Calculated properties

compound & space group & functional & remark & formation energy [eV/atom] \\
\hline
In2Ni & Fm-3m & LDA & - & -0.20 \\
CuMgP & P6_3mc & OFR2 & - & -0.42 \\
ScCuZn2 & Fm-3m & HSE06 & doubtful: it includes the strain energy of another functional's geometry & -0.25 \\
LaO2 & I4/mmm & HSE06 & - & -2.27 \\
ordered MgS0.25Te0.75 & Pmm2 & PBEsol & - & -0.95 \\
ordered Cs0.5Rb1.5KTlTe2 & Pm & r²SCAN & - & -0.97 \\
Al2SrC2 & P-3m1 & r²SCAN & - & -0.28 \\
NiAuCu2Sn8 & I4/mmm & N12 & - & -0.12 \\
Sn2CdBeAs4 & I-4 & r²SCAN & - & -0.21 \\
AlAg2Ti & Fm-3m & mBEEF & - & -0.17 \\
PdScAs & F-43m & PBEsol & - & -1.06 \\
Zn3Pt2Ba & P6/mmm & PET-MAD-S 1.6 (machine-learned potential) & - & -0.63 \\
SnCuPdLu & F-43m & PET-MAD-S 1.6 (machine-learned potential) & - & -0.63 \\
Ti4C2GeAl & P-6m2 & SevenNet-l3i5 (machine-learned potential) & - & -0.83 \\
La3AsS2 & Immm & HSE06 & - & -2.20 \\
NaAu & Cmcm & vdW-DF-cx & - & -0.18 \\
ordered In0.5Ga0.5P0.75Sb0.25 & Cmm2 & SG4 & - & -0.14 \\
IrRh2Sb & I4/mmm & SevenNet-l3i5 (machine-learned potential) & doubtful: it relaxed to a cell whose proportions differ from the given one's by over 8% & -0.06 \\
SnAgBa & Imm2 & rev-vdW-DF2 & doubtful: it includes the strain energy of another functional's geometry & -0.57 \\
K3Br2Cl & Cmcm & PBEsol & - & -1.87 \\
Mg4Bi & P-3m1 & PET-OMat-S (machine-learned potential) & - & 0.01 \\
WRuCN & Pmn2_1 & LAK & doubtful: it includes the strain energy of another functional's geometry & 0.11 \\
Sc2AuGa3 & P3m1 & vdW-DF2 & - & -0.51 \\
In4Pt & Pm-3m & rev-vdW-DF2 & - & -0.07 \\
ordered LaIn0.5Al0.5 & Fm-3m & r²SCAN & - & -0.50 \\
Al3CuPtRu & Amm2 & PBEsol & - & -0.52 \\
GaAu3Ba2 & Pmm2 & PET-OMAD-S (machine-learned potential) & - & -0.63 \\
Be3CdSe2Te2 & Fmm2 & PBEsol & - & -0.48 \\
NiRuCoSc3 & I4/mmm & r²SCAN & - & -0.48 \\
ordered Cd0.4Hg0.6S0.2Te0.8 & Cm & N12 & - & -0.23 \\
ZrZn2O4 & Pbam & SevenNet-l3i5 (machine-learned potential) & - & -2.16 \\
Ga7PSb6 & I-4m2 & r2SCAN+SOC & - & -0.24 \\